Calculated properties

At the rev-vdW-DF2 level, c-CCH(O)CH2CH2CCHCH2CH/Rh(111) shows a shortest bond from adsorbate O to surface Rh of 1.96 Å, a shortest bond from adsorbate C to surface Rh of 2.05 Å, a O-C bond length within the adsorbate of 1.41 Å and a longest C-C bond length within the adsorbate of 1.55 Å.